Calculated properties

r²SCANh run on monoclinic O4 Pb1 Zr1 [P2/c] finished: theoretical band gap = 3.23 eV
r2SCAN run on orthorhombic Fe1 Si2 Ta1 [Immm] finished: theoretical band gap = 0.00 eV
r²SCAN+U+rVV10 run on pyrochlore Ho₂V₂O₇ (remark: 4f levels left out) finished: theoretical band gap = 0.50 eV
GW (G0W0@r²SCAN) run on chalcopyrite AgGaS2 [I-42d] finished: theoretical band gap = 2.39 eV [lab value: band gap 2.7 eV]
r2SCAN run on trigonal La1 Mn1 O6 Sb1 [P312] finished: theoretical band gap = 3.01 eV
HSE06 run on Cu2CdGeTeSe3 [Cm] finished: theoretical band gap = 0.80 eV
HSE06 run on rhombohedral B2 Fe1 O6 Tl1 [R-3] finished: theoretical band gap = 3.35 eV
r2SCAN run on orthorhombic B4 Cr3 [Immm] finished: theoretical band gap = 0.00 eV [lab value: band gap 0 eV (metallic, no gap)]